Computed values

crystal  case  method  r_min(Ca–O), charge state q = 0 [Å]  off-center distance of the Ca dopant, charge state 0 [Å]  r_min(Ca–O), charge state q = -2 [Å]  off-center distance of the Ca dopant, charge state -2 [Å]
rhombohedral barium metatitanate  calcium dopant on a titanium site (CaTi)  r²SCAN  2.20  0.12  2.22  0.11